Within r2SCAN+rVV10, the band of the antisymmetric C-H stretch of CH2 bonded to two C (2 modes per cell) at the reacting site after the step O-H* + SiMe3(NC4H8) → O-SiMe2(NC4H8)* + CH4 on α-cristobalite SiO2(101) with 4.9 single silanols per nm² (1.6 nm² cell) (remark: such values missed their lab check in r2SCAN+rVV10; the product may have lower forms) is found to have a harmonic wavenumber of the band's lowest mode of 3090 cm-1 and a harmonic wavenumber of the band's highest mode of 3108 cm-1.